First-principles data

crystal & symmetry & case & functional & remark & work function [eV] \\
\hline
Pu2Ni2Sn & P4/mbm & (100) surface, 3.5 Å film & HISS & not the ground state & 2.66 \\
orthorhombic Pd4BiAs3 & Imm2, orthorhombic & (010) slab, 12.0 Å slab & DFT (r2SCAN) & - & 5.08 \\
Ti2Pd2Ag & - & slab model of the (100) surface, around 15 Å in thickness, indices relative to the ordered structure's axes, outermost Pd exchanged for Au & DFT (PBEsol) & - & 4.04 \\
orthorhombic Ti2Ru & Cmcm, orthorhombic & (010) slab, 19.8 Å slab & DFT (PBEsol) & - & 4.49 \\